Calculated properties

We ran DFT-PBE on the (100) surface of PdNiSn2 (space group Pmn21) (7.7 Å film) and found that its work function is 4.4 eV.
We ran DFT (LDA) on the (100) surface plane of ZrTi₅N₆ (space group No. 12) (slab thickness = 19.2 Å) and found that its work function is 3.4 eV.